First-principles data

β-Si3N4(0001), bare and reconstructed, one impact of a neutral 25 eV Ar atom, normal incidence, impact line 0.67 Å from a N atom 0.5 Å below the top and 1.64 Å from a Si atom 0.9 Å below the top, slab at 0 K by r²SCAN molecular dynamics (remark: one trajectory, not a mean) -> final KE of the retained atoms (t = 312 fs) 4.59 eV, ΔE_pot at end of run (312 fs) 4.80 eV, heat carried away to the surrounding material via damping during the entire 312 fs simulation 12.41 eV